Computed values

P₂Cl₁₄As₄ [P1̄, no. 2] was studied in DFT-HSE06, where its calculated band gap equals 3.10 eV.

a PrNa₂AsSeS₃(101) slab [P2₁, no. 4] was studied in r²SCAN+rVV10 (remark: 4f levels left out), where its ionization energy equals 4.78 eV.

Within DFT-r2SCAN, a NiAs-type manganese(II) selenide(202̄1) slab is found to have a surface energy of 0.60 J/m².

Within DFT-r2SCAN, Nb₂Ta₄Ca₃O₁₂ [Pmm2, no. 25] (remark: with spin-orbit coupling) is found to have an energy above competing phases of 31 meV/atom.

Y₄ON₃ [Pm3̄m, no. 221] was studied in DFT-r2SCAN, where its root-mean-square Fermi velocity equals 8.35 10⁵ m/s, its plasma frequency along a equals 4.43 eV, its plasma frequency along b equals 4.43 eV and its plasma frequency along c equals 4.43 eV.

GaSi₂P [R3m, no. 160] was studied in DFT-r2SCAN, where its density equals 3.22 g/cm³ and its cohesive energy equals 4.13 eV/atom.

Within DFT-r2SCAN, Tl₂KCl₃ [Cmmm, no. 65] is found to have a calculated least direct gap of 3.11 eV.

Within DFT-r2SCAN, Nd₃CaTe₄ [R3̄m, no. 166] is found to have a density of 6.29 g/cm³, an energy above competing phases of 21 meV/atom and a states at Fermi level of 0.43 per eV per atom.

AlVO₄ (aluminium vanadate) [Cmm2, no. 35] (temperature: 300) was studied in DFT-HSE06, where its lattice thermal conductivity along c at 300 K by the Boltzmann equation in HSE06 equals 15.31 W/(m K).

Al₂InSb₃ [P3m1, no. 156] was studied in r²SCAN+rVV10, where its formation energy equals -0.21 eV per atom.

Within DFT-r2SCAN, Ta₃AlO₆ [P6₃/mcm, no. 193] is found to have a magnetic moment of 0.00 μB per atom.

Within Boltzmann equation in PET-MAD, on a structure that the potential relaxed and DFT didn't, Bi₂Se₂O₉ [P2₁/c, no. 14] (temperature: 300) is found to have a mean width of the phonons, as a share of their frequency, at 300 K by the Boltzmann equation in a learned potential of 9.30 %.

Within the Wannier-Mott model (on r²SCAN's masses and permittivity), antifluorite beryllium carbide (remark: by the Wannier-Mott model) is found to have a calculated binding energy of the exciton that the optical gap counts of 0.05 eV.

Within DFT-r2SCAN, the (100) surface of Bi8Zr3Ti5O28 [P1] is found to have a surface energy of 0.78 J/m².

Bi₂Ni [Fm3̄m, no. 225] was studied in r²SCAN+rVV10, where its magnetic moment equals 0.00 μB per atom.

Within Boltzmann equation in r²SCAN+U, monoclinic WO2 [P21/c] is found to have a share of the lattice thermal conductivity that is tunnelling between modes at 300 K by the Boltzmann equation in r2SCAN+U of 1.43 % and a mean width of the phonons, as a share of their frequency, at 300 K by the Boltzmann equation in r2SCAN+U of 0.91 %.

Within DFT-r2SCAN, ordered Ge₀.₅Si₀.₅S₂ [I4̄, no. 82] is found to have an electronic permittivity by r2SCAN of 5.15.

Within DFT-r2SCAN, TiO₂ (titania) [C2/m, no. 12] is found to have a shear modulus of 51 GPa and a Young's modulus of 136 GPa. In experiments on TiO2 (phase not stated), the shear modulus is 115 GPa. In experiments on TiO2 (rutile, P42/mnm), the Young's modulus is 283 GPa (ceramic).

Within DFT-r2SCAN, ordered Hf₀.₇₅Ti₀.₂₅Pt [Im3̄m, no. 229] is found to have a formation energy of -0.96 eV per atom.

Within DFT-r2SCAN, the (11-21) surface of VMo2 [P-3m1] is found to have a surface energy of 3.38 J/m².

Cd2Ga4SiP4S4 [P-4] was studied in DFT-r2SCAN, where its magnetic moment equals 0.00 μB per atom.

Within DFT-r2SCAN, ordered Mg₀.₂₅Zn₀.₇₅O [R3m, no. 160] is found to have a magnetic moment of 0.00 μB per atom.

CoFe₂ [P4/mmm, no. 123] was studied in DFT-r2SCAN, where its volume equals 11.4 Å³ per atom.

TlSbS4 [Pcca] was studied in r²SCAN+rVV10, where its formation energy equals -0.23 eV per atom.